| crystal | space group | system | method | result |
|---|---|---|---|---|
| CrB-type yttrium monosilicide | Cmcm, No. 63 | +3% (100) biaxial strain | PBEsol | N(E) within ~0.2 eV of EF 0.611 states/eV per atom; avg. Fermi velocity vF 3.940 10⁵ m/s; elastic strain energy 21.26 meV/atom; average in-plane stress (tensile positive) 5.003 GPa |
| full-Heusler LuPd2Sn | - | +0.75% [001]/[110] shear strain | vdW-DF-cx | N(E) within ~0.2 eV of EF 0.441 states/eV per atom; avg. Fermi velocity vF 5.764 10⁵ m/s; elastic strain energy 0.158 meV/atom; shear stress σs 0.376 GPa |
| Ti2ZrZn | P4mm | - | LDA | N(E) within ~0.2 eV of EF 1.021 states/eV per atom; avg. Fermi velocity vF 2.564 10⁵ m/s |
| Fe2O5 | C2/m | on the lattice of Ru2O5 | HSE03 | N(E) within ~0.2 eV of EF 0.097 states/eV per atom; near-EF spin polarization 65.59 %; max. atomic spin moment ms 3.382 Bohr magnetons |
| ZrPt2Se4Te2 | P3m1 | - | LDA | N(E) within ~0.2 eV of EF 0.279 states/eV per atom |
| tetragonal LuRhAu2 | P4/mmm, No. 123 | using the ScRhAu2 cell parameters | PBEsol+SOC | N(E) within ~0.2 eV of EF 0.146 states/eV per atom |
| Ag4H3F | I4/mmm | - | PBEsol | N(E) within ~0.2 eV of EF 0.056 states/eV per atom |
| hexagonal Mo3N | P-6m2, No. 187 | - | r2SCAN | N(E) within ~0.2 eV of EF 1.132 states/eV per atom; avg. Fermi velocity vF 2.868 10⁵ m/s |
| yttrium hypocarbide electride | R-3m, No. 166 | +1.6% equibiaxial strain in (0001), other strain components zero | HSE12s | N(E) within ~0.2 eV of EF 0.623 states/eV per atom; avg. Fermi velocity vF 2.123 10⁵ m/s; elastic strain energy 7.614 meV/atom; average in-plane stress (tensile positive) 3.226 GPa |
| BaAlCu2 | R3m | on the lattice of BaMgCu2 | WC | N(E) within ~0.2 eV of EF 0.735 states/eV per atom; avg. Fermi velocity vF 4.492 10⁵ m/s |
| LiZn2GaAl | I-4m2 | - | HISS | N(E) within ~0.2 eV of EF 0.319 states/eV per atom |
| orthorhombic ordered Si0.5Ge0.125Sn0.375 | Pmm2, No. 25 | - | PBEsol | N(E) within ~0.2 eV of EF 0.048 states/eV per atom |